Task: estimate the optB88-vdW//rev-vdW-DF2 result for Al(CH3)2F adsorbed on Mo(110) (remark: the same calculation in rev-vdW-DF2 missed its lab check; a pose with a barely broken bond is lower; some starts fell apart, so it may be short-lived).
Answer: adsorption energy ΔE_ads (exothermic negative) -1.75 eV and formation energy (reference phases: Al(s), CH4(g), HF(g), H2(g)) -2.09 eV

Task: estimate the RPBE-D3//r2SCAN+rVV10 result for H2 on the dehydroxylated, siloxane-bridged α-quartz SiO2(0001) surface (non-dissociative adsorption, θ = 0.70 nm⁻²) (remark: not checked against measurements).
Answer: adsorbate binding energy Eb (more negative = stronger binding) -0.08 eV

Task: estimate the RPA@PBEsol//r2SCAN+rVV10 result for atomic Cl adsorbed on bare cubic TaN(100), distorted (0.65/nm² coverage) (remark: not checked against measurements; the thin slab distorts; the surface is metastable, as it has a lower form).
Answer: adsorbate binding energy Eb (more negative = stronger binding) -3.99 eV

Task: estimate the RPBE//rev-vdW-DF2 result for HCN(ads) on Si-terminated WSi2(112), tetragonal phase (remark: the same calculation in rev-vdW-DF2 missed its lab check; the surface itself rearranges).
Answer: adsorption energy ΔE_ads (exothermic negative) -0.82 eV and E_form (ref. CH4(g), NH3(g), H2(g)) 2.38 eV

Q: What does r2SCAN+rVV10//rev-vdW-DF2 give for CH3CHNCH3 adsorbed on Ru/Si-terminated CsCl-type RuSi(110) (remark: the same calculation in rev-vdW-DF2 missed its lab check)?
A: The adsorption energy ΔE_ads (exothermic negative) is -1.22 eV and the E_form (ref. CH4(g), NH3(g), H2(g)) is 2.68 eV.

Q: What does r2SCAN+rVV10 give for Hf(OtBu)4 adsorbed on TiN(111), with a full layer of O in the places of the next N, and H on one O in three (non-dissociative adsorption, θ = 0.62 nm⁻²) (remark: not checked against measurements; an idealized termination; at best metastable, as a reacted form is lower in r2SCAN+rVV10)?
A: The adsorbate binding energy Eb (more negative = stronger binding) is -1.73 eV.

Q: What does RPA@PBEsol//r2SCAN+rVV10 give for the H2S/monoclinic HfO2(-111) adsorption system, bare surface (non-dissociative adsorption, θ = 0.76 nm⁻²) (remark: not checked against measurements; at best metastable, as a reacted form is lower in r2SCAN+rVV10)?
A: The adsorbate binding energy Eb (more negative = stronger binding) is -0.73 eV.

Q: What does ωB97M-V//r2SCAN+rVV10 give for SrO-terminated tetragonal SrTiO3(001), hydroxylated with 3.3 two-Sr-bridging OH and 3.3 lattice OH per nm², with SiH4 adsorbed (non-dissociative adsorption, θ = 0.83 nm⁻²) (remark: not checked against measurements; the real surface's reconstruction is left out; the surface is metastable, as it has a lower form)?
A: The adsorbate binding energy Eb (more negative = stronger binding) is -1.21 eV.

Q: What does HSE06-D3//r2SCAN+rVV10 give for Zr(NEtMe)4 adsorbed on fluorinated β-Ga2O3(010), with 2.9 terminal F and 8.7 bridging F per nm² (non-dissociative adsorption, θ = 0.49 nm⁻²) (remark: not checked against measurements; the surface is metastable, as it has a lower form; a bond of the surface opens)?
A: The adsorbate binding energy Eb (more negative = stronger binding) is -3.43 eV.

Q: What does RPBE-D3//r2SCAN+rVV10 give for TiCl4 on monoclinic ZrO2(001) after fluorination to 7.5 bridging F per square nanometre (non-dissociative adsorption, θ = 0.93 nm⁻²) (remark: not checked against measurements)?
A: The adsorbate binding energy Eb (more negative = stronger binding) is -1.29 eV.

Q: What does RPA+rSE@PBEsol//r2SCAN+rVV10 give for CH4 adsorbate on NH2/NH-terminated β-Si3N4(0001) (6.0 NH2 nm⁻², 6.0 NH nm⁻²) (non-dissociative adsorption, θ = 0.67 nm⁻²) (remark: not checked against measurements)?
A: The adsorbate binding energy Eb (more negative = stronger binding) is -0.12 eV.

Q: What does HSE06-D3//r2SCAN+rVV10 give for SiH4 adsorbed on zinc-blende ZnS(110), with one H2S for each top Zn, a third of them split into SH and H (non-dissociative adsorption, θ = 0.82 nm⁻²) (remark: not checked against measurements; the surface is metastable, as it has a lower form)?
A: The adsorbate binding energy Eb (more negative = stronger binding) is -0.33 eV.